* MgFe2O4(001) slab (space group Cmcm), top layer O, then Fe, from the bulk band edges: hybrid DFT (HSE06) electron affinity (EA) 4.75 eV
* SrMg2N2 (space group P-3m1), Li on Mg's site: r2SCAN with HSE06 band edges (remark: further charges may be stable) unpaired electron number in the q = 0 state 1, unpaired electron number in the q = -1 state 0.00
* Ta0.5Ho0.5B2 (space group P6/mmm), random alloy: DFT (r2SCAN) E_f -0.77 eV atom⁻¹
* Ca2ThSi8O20 (space group I422), F on O's site, site 16k at 0.11 0.26 0.92: hybrid DFT (HSE06) (-1/+1) CTL above the VBM 5.24 eV, (-1/+1) CTL below the CBM 1.55 eV